Task: estimate the HSE12 result for neutral O in an interstitial position in AgMgF4 (P2_1/c) (24-atom supercell).
Answer: density of electronic states g(E) within roughly 0.4 eV on either side of the Fermi level 0.094 states/eV per atom

Q: What does DFT (r2SCAN) give for a (010)-oriented AuScCaTe3 surface (P2_1/m) (film 10.3 angstroms in thickness)?
A: The ionisation energy is 4.6 eV.